According to HSE06, as a correction to r2SCAN+rVV10, monoclinic VTi2GaO8(010) (Pc, #7) has an IP_HSE06 of 9.31 eV.

At the HSE06, as a correction to r2SCAN+rVV10 level, rhombohedral boron monoselenide(0001) (R-3m, #166) shows an IP_HSE06 of 5.10 eV and a HSE06 electron affinity of the most stable surface of 2.67 eV.

At the HSE06, as a correction to r2SCAN level, orthorhombic CuRb2As(100) (Cmcm, #63) shows an IP_HSE06 of 1.67 eV and an E_vac − EC (HSE06) of -0.01 eV.

At the HSE06, as a correction to r2SCAN+U+rVV10 level, triclinic nickel(II) molybdate(001) (P-1, #2) (remark: about 1.1 eV more on a face of like energy) shows an IP_HSE06 of 7.33 eV and a HSE06 electron affinity of the most stable surface of 3.68 eV.

At the HSE06, as a correction to r2SCAN+rVV10 level, the (10-11) surface of BeCrO4 (P3121) (remark: about 0.9 eV more on a face of like energy) shows an IP_HSE06 of 9.10 eV and a HSE06 electron affinity of the most stable surface of 5.14 eV.

At the HSE06, as a correction to r2SCAN+rVV10 level, the (001) surface of BaB2Se6 (Cmce) shows an IP_HSE06 of 6.00 eV and an E_vac − EC (HSE06) of 3.37 eV.

At the HSE06, as a correction to r2SCAN+rVV10 level, tetragonal TiCd4O2F8(001) (P4/nmm, #129) shows an IP_HSE06 of 8.78 eV and a HSE06 electron affinity of the most stable surface of 5.85 eV.

According to HSE06, as a correction to r2SCAN+rVV10, monoclinic Cs6Sb2Se7(10-1) (P21, #4) has an IP_HSE06 of 4.46 eV and a HSE06 electron affinity of the most stable surface of 2.38 eV.